r²SCAN+rVV10 run on NiSi(001) on top of tetragonal YSi₂(103) finished: work of separation (WoS) = 2.23 J/m2, minimum atom–atom distance between film and substrate = 2.25 Å, ΔΦ (NiSi relative to YSi₂) = 0.410 eV
r²SCAN+rVV10 run on Fm-3m Ag(111) on Pca21 ZrO2(110), fit 3 finished: minimum atom–atom distance between film and substrate = 2.35 Å, interface dipole Δ = 0.875 eV